Simulation summary

With GFN1-xTB (tight binding), we obtain for hcp palladium (+2% biaxial strain in the (10-10) plane, other dimensions held) a frequency of the lowest Γ-point optical mode (negative values denote imaginary frequencies) of 52.01 cm-1. With AM05, we obtain for Pb2ZrTiO6 (R3m) an average electron effective mass of 1.15 m_0. With DFT (r2SCAN), we obtain for ε-Fe2N-type tungsten semicarbide (-2.25% biaxial strain in the (0001) plane) a cell length a of 5.117 Å, a unit-cell parameter c of 4.871 Å, a ρ of 17.12 g/cc, a mean nearest-neighbour distance of 2.086 Å, a shortest W–neighbor distance in the first coordination shell of 2.080 Å and a maximum first-shell bond length around tungsten of 2.108 Å. Measurements on unstrained W2C (hexagonal) find a density of 17.34 g/cm³ (theoretical). Measurements on unstrained W2C (ε-Fe2N type, P-31m) find a = 5.19, c = 4.724 Å (powder, neutron diffraction). Calculations on Ti₃In (P6₃/mmc) (on the lattice of Ti3Al) with DFT-LDA yield a computed electronic band gap of 0.00 eV. Calculations on GaAl4P3As2 (Imm2) (+2% biaxial strain in the (001) plane) with GFN1-xTB (tight binding) yield an atomic volume of 22.1 Å³/atom. Calculations on Ag₅LiF₆ (P3̄m1) (-1% biaxial strain in the (0001) plane) with PET-MAD-S 1.6 (machine-learned potential) yield an atomic volume of 13.0 Å³/atom. With MACE-MPA-0+D3(BJ) (machine-learned potential), we obtain for IrCoSi₂ (P2₁) (+1.2% biaxial strain in the (001) plane) a strain energy per atom of 4.059 meV per atom and an average in-plane stress (tensile positive) of 4.489 GPa. Calculations on ScInN2 (R-3m) (-2% biaxial strain in the (0001) plane) with GW (G0W0@PBE) yield a computed direct band gap of 3.164 eV.